Calculated properties

* BiHfSrKO<sub>6</sub> [F-43m, no. 216], under biaxial strain of +0.75% in the (111) plane: PET-OMat-S+D3(BJ) (machine-learned potential) volume 14.5 Å³/atom